Q: What does DFT (PBEsol) give for a Cd atom occupying an Ag lattice site (Cd<sub>Ag</sub>) (site 1 of 3) in Ag3 Cu3 Sn2 (Pm) (16.7% Cd doping)?
A: The D(E) averaged from about 0.4 eV below to about 0.4 eV above E<sub>F</sub> is 0.248 states/eV per atom.

Task: estimate the LAK result for a nanosheet of Sc2 Se1 Te2 (remark: doubtful).
Answer: electron affinity (EA) 4.64 eV

Measurements on bulk MgSe (zinc blende, F-43m) find a band gap of 4.05 eV (300 K).
Task: estimate the HSE06@PBE result for a (001) slab of B1 magnesium selenide (10.9 Å thick film).
Answer: calculated energy gap 2.93 eV

Q: What does r2SCAN+rVV10 give for N1 Zr2 (P4<sub>2</sub>/mnm)?
A: The D(E) averaged from about 0.2 eV below to about 0.2 eV above E<sub>F</sub> is 0.443 states/eV per atom.

Q: What does DFT (PBEsol) give for a Zn atom occupying an Ag lattice site (Zn<sub>Ag</sub>) (6-fold site) in Ag5 Ba1 (P6/mmm) (biaxial ε<sub>∥</sub> = -0.8% on (0001), 3.33% Zn)?
A: The D(E) averaged from about 0.4 eV below to about 0.4 eV above E<sub>F</sub> is 0.435 states/eV per atom.

Q: What does SevenNet-0 (machine-learned potential) give for B1 Hf1 Ru1 (P-62m) (remark: doubtful: it relaxed to a cell whose proportions differ from the given one's by over 8%)?
A: The formation energy from the elements is -0.76 eV atom⁻¹.

Q: What does DFT (PBE) give for Cd substituting for Ga in LuGaAl2O6 (R3) (1 in 4)?
A: The a-axis length is 5.093 angstrom, the cell parameter along the c axis is 14.03 angstrom, the average bond length at the dopant site (6 nearest neighbors) is 2.280 angstrom and the lattice volume change on a per-atom basis is 2.923 %.

Task: estimate the DFT (PBEsol) result for Al substituting for Mg in rutile MgF2 (P42/mnm) (1 in 8).
Answer: a-axis length 4.643 angstrom, cell parameter along the c axis 3.086 angstrom, average bond length at the dopant site (6 nearest neighbors) 1.869 angstrom and lattice volume change on a per-atom basis 1.771 %

Q: What does hybrid DFT (HSE06) give for the (010) surface of In5NP3As (Imm2) (6.1 Å film)?
A: The calculated energy gap is 0.70 eV.

Q: What does PET-OMAD-S (machine-learned potential) give for a (010) slab of lithium thiogallate (Pna2<sub>1</sub>) (3.9 Å thick film)?
A: The surface energy γ is 0.46 J m⁻².

Q: What does DFT (PBE) give for the (001) surface of SnHf3O8 (Immm) (3.4 Å film) (remark: doubtful: it includes the strain energy of another functional's geometry)?
A: The surface energy γ is 2.12 J m⁻².

Q: What does DFT (PBE) give for a (111) slab of bcc iron (Im-3m) (6.6 Å thick film) (remark: doubtful)?
A: The D(E) averaged from about 0.2 eV below to about 0.2 eV above E<sub>F</sub> is 1.165 states/eV per atom and the spin polarization ratio near the Fermi energy is -15.27 %.

Task: estimate the DFT (PBE) result for Al3 As1 In1 N2 P1 (Pm).
Answer: mass density 3.980 g/cc, mean NN distance 2.060 angstrom, a-axis length 6.009 angstrom, b-axis length 3.601 angstrom, cell parameter along the c axis 6.356 angstrom and lattice parameter β (conventional cell) 90.27 deg

Q: What does DFT (PBE) give for a Mg atom occupying an Al lattice site (Mg<sub>Al</sub>) (site 1 of 7) in Al7 As5 P2 (R3m) (1-in-21 replacement)?
A: The energy of substitution is 0.84 eV.

Q: What does PET-MAD-S 1.6 (machine-learned potential) give for a (010) slab of Al6 Hf1 Nb1 (C2/m) (5.8 Å thick film)?
A: The surface energy γ is 1.99 J m⁻².

Q: What does DFT (PBEsol) give for a (11-20) slab of WC-type niobium nitride (P-6m2) (8.8 Å thick film)?
A: The mean NN distance is 2.142 angstrom, the z<sub>max</sub> − z<sub>min</sub> of the slab's atomic positions is 7.152 angstrom and the smallest interatomic separation is 2.045 angstrom.

Task: estimate the optB88-vdW result for a (100) slab of hafnium germanate (Cmmm) (9.8 Å thick film).
Answer: electron affinity (EA) 7.50 eV

Task: estimate the revPBE result for a Zn atom occupying a Li lattice site (Zn<sub>Li</sub>) in Li1 Sc1 Sn1 (F-43m) (1-in-8 replacement) (remark: doubtful: it includes the strain energy of another functional's geometry).
Answer: energy of substitution 0.01 eV

Q: What does DFT (PBE) give for a (11-20) slab of Ag1 La1 O2 (P6<sub>3</sub>/mmc) (5.8 Å thick film)?
A: The electron affinity (EA) is 1.84 eV.

Q: What does MACE-MPA-0 (machine-learned potential) give for In substituting for Si in SiGe3O8 (C2) (1 in 4)?
A: The energy of substitution is 5.78 eV.

Task: estimate the r2SCAN+rVV10 result for an As atom occupying a Se lattice site (As<sub>Se</sub>) (next to 3 Mo) in Mo1 Se4 Sn1 (P-6m2) (1-in-16 replacement) (remark: doubtful: it includes the strain energy of another functional's geometry).
Answer: energy of substitution 1.13 eV

Task: estimate the DFT (PBE) result for a neutral Sn-site vacancy (V<sub>Sn</sub>) in Ge1 O8 Si1 Sn2 (Immm) (24-site supercell) (remark: doubtful: the moment doesn't fit the electron count, so bands are partly filled on this k-mesh).
Answer: M<sub>tot</sub> per cell 2.376 Bohr magnetons and largest local spin magnetic moment μ<sub>spin</sub> 0.450 Bohr magnetons

Task: estimate the DFT (r2SCAN) result for C1 Hf4 N3 (I4/mmm).
Answer: a-axis length 4.537 angstrom and cell parameter along the c axis 9.112 angstrom

Q: What does DFT (PBEsol) give for a vanadium atom occupying a Cr lattice site in Cr1 Mn1 Sb2 (Pnnm) (25% V doping)?
A: The D(E) averaged from about 0.4 eV below to about 0.4 eV above E<sub>F</sub> is 0.654 states/eV per atom, the M<sub>tot</sub> per cell is 21.03 Bohr magnetons and the largest local spin magnetic moment μ<sub>spin</sub> is 2.977 Bohr magnetons.